Ir₄Ca₃Ge₄ [I4̄3m], r2SCAN structure by r²SCAN with spin–orbit coupling + Boltzmann transport with a constant mean free path (remark: the same calculation in r2SCAN missed its lab check) -> effective carrier density derived from the magnitude of the averaged Hall coefficient at 295 K 27.8 ×10²² cm⁻³, ratio of Hall mobility to mean free path (in nm) at 295 K 0.0678 cm² V⁻¹ s⁻¹
H_O in the TiN(001)/a-Al₂O₃/TiN(001) stack with 5.2 excess O per nm², 1.8 Å from the electrode's outer plane at interface 1, at a site bonded to 2 Al + 1 Ti, 8.6×10¹³ per cm² by hybrid DFT (HSE06) (remark: one site in one model) -> number of electrons the electrode gains from the defect, from Bader analysis 0.44, atoms-in-molecules (AIM) net charge on the hydrogen atom -0.73 e
zinc-blende BP, copper dopant on a boron site, with the pure elements as reservoirs by hybrid DFT (HSE06) (remark: not checked against measurements) -> E_form (EF at midgap) 3.65 eV, most stable charge state with the Fermi level at midgap -1 e, formation energy E_f of the defect with charge +1 for a Fermi level at the top of the valence band 3.60 eV, formation energy E_f of the defect with charge 0 for a Fermi level at the top of the valence band 3.88 eV, formation energy E_f of the defect with charge -1 for a Fermi level at the top of the valence band 4.64 eV, formation energy E_f of the defect with charge -2 for a Fermi level at the top of the valence band 6.16 eV
hydrogen-covered silicon (001)-2×1 surface with a single subsurface arsenic atom immediately under the reacting site, reaction H* + H* → H2(g) (recombinative desorption) at neighbouring atoms of two dimers in one row (Si-H and Si-H), 2.36 nm² cell by HSE06-D3(BJ)//r²SCAN+rVV10 (remark: not checked against measurements) -> energy cost of desorbing the gaseous product from the surface 0.07 eV
gas-phase reaction AsCl3 + NH3 → AsCl2(NH2) + HCl by PBE0-D3(BJ) (remark: not checked against measurements) -> enthalpy change of the reaction at 298 K 36.3 kJ/mol, molar reaction entropy Δ_rS_m at 298 K and 1 bar 9 J/(mol K)
wurtzite AlN [P6₃mc], phosphorus dopant on a nitrogen site, in its lowest form at each charge by DD-r²SCAN (remark: not checked against measurements) -> V_rel (q = 0) 15.2 Å³, strain derivative of the formation energy in charge state 0 under tensile biaxial strain in the (001) plane -312 meV/%, strain coefficient of the formation energy for uniaxial stress along [100], tension positive, charge state q = 0 -111 meV/%
Ti [P6₃/mmc], 1/3[1̄1̄23](112̄2) slip by PBEsol on r²SCAN geometries (remark: not checked against measurements) -> unstable stacking fault energy γ_usf with relaxation only normal to the slip plane 1147 mJ/m²
TiSi₂ [Cmcm], aluminum dopant on a silicon site, the 4c Si site whose nearest neighbor is Si at 2.51 Å by DFT (PBEsol) (remark: not checked against measurements) -> relative formation energy of Al (most stable site = 0) under extreme Ti-rich conditions, at which a native defect forms at no energy cost 0.00 eV, relative formation energy of Al (most stable site = 0) under extreme Si-rich conditions, at which a native defect forms at no energy cost 0.00 eV, ΔEf relative to the most stable Al site (midpoint chemical potentials) 0.00 eV
gas-phase dissociative ionization e⁻ + LaCl2(SMe) → LaCl2 + SMe⁺ + 2 e⁻ by B2GP-PLYP-D3(BJ)//ωB97X-D3(BJ) (remark: not checked against measurements) -> thermochemical reaction threshold ΔE(0 K) 12.85 eV
ordinary oxygen site in the vicinity of the interface of amorphous SiO₂ on amorphous InGaZnO₄, 2.2 Å into the amorphous InGaZnO4 from interface 2, total charge +1, reaction: O-H → H on another O, sought towards the channel's middle by HISS + transition-state theory with a kT/h prefactor (remark: one path at one site in one model; the products have a lower arrangement; not checked against measurements) -> log10 kr (s⁻¹, ZPE-corrected, T = 125 °C) 7.4, log10 kr (s⁻¹, ZPE-corrected, T = 400 °C) 9.9
aqueous-phase rupture of the Si–O linkage in Si(OH)F₂-OSi(OH)₃, a cluster mimicking SiO₂, by HF₂⁻ in the presence of NH₄⁺, 3 further explicit waters, etchant at 1 mol/L, its parts already together, an alternative to the lowest path found, associative path by LC-ωPBE-D3(BJ)/SMD//B3LYP-D4 (remark: this method missed its lab check) -> effective activation Gibbs energy at 25 °C (maximum rise above the lowest preceding minimum, reactants included) 38.1 kJ/mol
clean (110) facet of W, reaction Hf(NMe2)4 → Hf(NMe2)3* + NMe2* (Hf(NMe2)4 = tetrakis(dimethylamido)hafnium) at a full inhibitor layer of 1,3-diisopropylimidazol-2-ylidene (bound by IiPr → C9H15N2* + ½ H2; 1.3 per nm²), 1.48 nm² cell, gas at 10 Pa by transition-state theory on rev-vdW-DF2//r²SCAN+rVV10 (remark: not checked against measurements; from a constrained structure, not a true saddle; the top may be a constrained point on the way into the layer; with estimated vibrations) -> log k (base 10, k in s⁻¹) for the surface reaction from the adsorbed state at 250 °C 0.1
gaseous Ta(NMe2)2, name: bis(dimethylamido)tantalum by binary-encounter-Bethe (BEB) theory on Hartree-Fock orbitals with an ωB97M-V threshold (remark: not checked against measurements; Hartree-Fock's electronic state may differ from DFT's) -> total EI cross section (8 eV) 0.785 Å², total EI cross section (10 eV) 1.94 Å², total EI cross section (12 eV) 3.33 Å², total EI cross section (15 eV) 5.41 Å², total EI cross section (20 eV) 9.64 Å², total EI cross section (30 eV) 15.7 Å²
wet-etch step in which aqueous HF₂⁻ cleaves Si(OH)₂F-H at the Si-H bond, 3 further explicit waters, etchant at 1 mol/L, associative path by ωB97M-V/SMD//B3LYP-D4 (remark: this method missed its lab check) -> Gibbs free energy of association of the separated reactants into the reactant complex at 25 °C 6.4 kJ/mol, Gibbs free energy change at 25 °C from the separated reactants to transition state 1 (Si-F bond-forming step) 19.4 kJ/mol, free energy of the adduct intermediate relative to the isolated reactants at 25 °C 3.3 kJ/mol, free energy of the Si–H cleavage/H-transfer transition state TS2 at 25 °C relative to the reactants at infinite separation 54.2 kJ/mol, free energy of the product complex with respect to the isolated reactants at 25 °C -100.7 kJ/mol
Li2PdGa [F-43m], r2SCAN structure by hybrid DFT (HSE06) -> Fermi velocity averaged over the Fermi surface 11.0 ×10⁵ m/s
β-La, r2SCAN structure by hybrid DFT (HSE06) (remark: the structure isn't fully relaxed; the lattice has imaginary phonons at 295 K in one or more functionals) -> G/A (ballistic) across (001) 0.867 ×10¹⁵ S/m², G/A (ballistic) across (110) 0.856 ×10¹⁵ S/m², G/A (ballistic) across (111) 0.876 ×10¹⁵ S/m²